Computed values

r²SCAN gives an In atom (with a share of the trapped electrons; neighbours O at 2.08, 2.12 and 2.30 Å; nearest metal Zn at 2.50 Å; 2.98 Å from the defect) at an O vacancy holding one H (charge -1; as H on metal; the missing O was bonded to 1 In and 3 Zn; nearest metals Zn at 1.7 Å, Zn at 1.9 Å, Zn at 2.6 Å, In at 3.1 Å and Ga at 3.3 Å) in amorphous InGaZnO₄ (a-InGaZnO₄) (remark: such values missed their lab check, which had only other elements; a learned potential made the glass; metals trap two of the electrons, and in HSE06 such forms are almost never as stable as charge +1) a ¹¹⁵In nuclear quadrupole coupling constant (C_Q) of 367 MHz and an EFG tensor asymmetry of 0.85.